Computed values

cubic nitrogen(III) fluoride (No. 217) was studied in HSE06, where its calculated bandgap energy equals 8.8 eV. Within DD-RSH-CAM with spin-orbit coupling, tetragonal tantalum(V) oxybromide (No. 139) is found to have a calculated bandgap energy of 4.1 eV. Within rev-vdW-DF2, rhombohedral Ge₃As₂Te₃ (No. 160) is found to have a calculated bandgap energy of 0.0 eV. As measured, Ge0.5Si0.5 (alloy, amorphous) has an optical gap of 1.43 eV (film, hydrogenated a-Si,Ge:H, about 50 at.% Ge, magnetron sputtered, Tauc plot). rhombohedral ordered Ge₀.₅Si₀.₅ (No. 166) was studied in HSE06, where its calculated bandgap energy equals 0.9 eV. Ruddlesden-Popper SrLa2Al2O7 (I4/mmm) was studied in HSE06, where its calculated bandgap energy equals 4.5 eV. cubic PtZrGe (No. 216) was studied in HSE06, where its calculated bandgap energy equals 1.6 eV. tetragonal ordered In₀.₂₅Al₀.₇₅Sb (No. 121) was studied in HSE06, where its calculated bandgap energy equals 1.6 eV. Within HSE06, monoclinic ordered Sr₂BeGe₀.₅Si₁.₅O₇ (No. 8) is found to have a calculated bandgap energy of 6.3 eV.